DFT results

Q: What does SG4 give for a neutral As interstitial in Ga4PAs3 (space group Pm) (32-atom cell, from the pure elements) (remark: doubtful: it includes the strain energy of another functional's geometry)?
A: The energy of formation is 3.43 eV.

Q: What does DFT-r2SCAN give for Tl2GeF6 (space group Fm-3m, no. 225)?
A: The CBM effective mass is 0.57 m_e.

Q: What does DFT-HSE06 give for the (100) surface plane of Al3Ca2 (space group Fdd2, no. 43) (7.6 Å thick)?
A: The WF is 3.02 eV.

Q: What does DFT-HSE06 give for indium-site sodium (7-fold site) in In7Pd3 (space group Im-3m, no. 229) (on 1 of 28 sublattice sites)?
A: The energy of substitution is 0.77 eV.